Computed values

| formula | system | theory | remark | result |
|---|---|---|---|---|
| fcc Co (111) deposited on WSe₂ (0001) | - | r2SCAN+rVV10 | this method failed a lab check: work of separation | work of separation per unit area 0.97 J/m2 |
| LaIr₅ in contact with diamond (100) | - | r2SCAN meta-GGA | - | interface energy E_int 3.32 J/m2 |
| Sb₂Te (0001) deposited on Cu₃Al (001) | - | r2SCAN+rVV10 | - | work of separation per unit area 1.07 J/m2; minimum distance across the interface d_min 2.59 Å; work function difference (Sb₂Te minus Cu₃Al) -0.50 eV |
| Pm-3m Ti3AlN(111) on P-3m1 La2O3(0001) | - | r2SCAN+rVV10 | this method failed a lab check: work of separation | work of separation per unit area 2.07 J/m2 |
| Bi (011̄2) deposited on GdNbO₄ (110) | - | r2SCAN+rVV10 | - | minimum distance across the interface d_min 2.64 Å; interface dipole (ID) 0.63 eV |
| Ag₃Ti on amorphous HfO₂ | - | r2SCAN with HSE06 band edges | a learned potential made the glass; doubtful | p-type SBH 4.10 eV |
| KNbO3/Ba0.5Ca0.5TiO3 on SrTiO3(001) | - | a dielectric-dependent hybrid+SOC | this method failed a lab check: barrier for electrons | conduction band offset Ec(Ba₀.₅Ca₀.₅TiO₃) − Ec(KNbO₃) 0.620 eV |
| Fm-3m HoS(100) on Cmc21 Ag5SbS4(010) | - | r2SCAN+rVV10 with HSE06 band edges | this method failed a lab check: a barrier's change between two metals on one substrate; 4f levels left out | n-type SBH 0.09 eV; p-type SBH 1.39 eV |
| ZrMo₂ (111) deposited on SnSe (100) (Pnma) | - | r2SCAN+rVV10 | - | minimum distance across the interface d_min 2.51 Å; interface dipole (ID) 0.89 eV |
| NiSi₀.₅Ge₀.₅(101̄)/Si₀.₅Ge₀.₅(111) contact with Ti_Ni at the interface | 1.88×10¹⁴/cm² | r2SCAN meta-GGA | a lone dopant may differ; an idealized interface; this method failed its lab check | electron injection barrier at the contact 0.53 eV; hole Schottky barrier height 0.07 eV |
| CoSi (110) deposited on NbO₂ (100) | - | r2SCAN+rVV10 with HSE06 band edges | this method failed a lab check: a barrier's change between two metals on one substrate | n-type SBH 0.42 eV; p-type SBH 1.10 eV |
| tetragonal MoO₂ (101) deposited on Ta₂O₅ (100) | - | r2SCAN+rVV10 | this method failed a lab check: work of separation | work of separation per unit area 2.77 J/m2 |
| Al₀.₃₁₂₅Ga₀.₆₈₇₅As₀.₄₃₇₅P₀.₅₆₂₅–GaAsP (P fraction 0.75) heterointerface grown on AlP(001) | - | HSE06+SOC | - | conduction band offset Ec(GaAs₀.₂₅P₀.₇₅) − Ec(Al₀.₃₁₂₅Ga₀.₆₈₇₅As₀.₄₃₇₅P₀.₅₆₂₅) 0.173 eV; valence band offset Ev(Al₀.₃₁₂₅Ga₀.₆₈₇₅As₀.₄₃₇₅P₀.₅₆₂₅) − Ev(GaAs₀.₂₅P₀.₇₅) -0.046 eV; calculated bandgap of Al₀.₃₁₂₅Ga₀.₆₈₇₅As₀.₄₃₇₅P₀.₅₆₂₅ 1.918 eV; calculated bandgap of GaAs₀.₂₅P₀.₇₅ 2.045 eV |
| P4/mmm Sr2Nb5O9(001) on P63/mmc Hf3Al3C5(0001) | - | r2SCAN+rVV10 | - | work of separation per unit area 2.10 J/m2; minimum distance across the interface d_min 1.88 Å; work function difference (Sr₂Nb₅O₉ minus Hf₃Al₃C₅) -0.31 eV |
| P4/mmm TiAlN2(001) [rock salt (100)] on Ia-3 Ho2O3(110) | - | r2SCAN+rVV10 with HSE06 band edges | this method failed a lab check: a barrier's change between two metals on one substrate; 4f levels left out | n-type SBH 0.29 eV; p-type SBH 5.24 eV |
| NdZn (110) deposited on Ti₂Se (100) | - | r2SCAN+rVV10 | - | work of separation per unit area 2.20 J/m2; minimum distance across the interface d_min 2.60 Å; work function difference (NdZn minus Ti₂Se) -0.46 eV |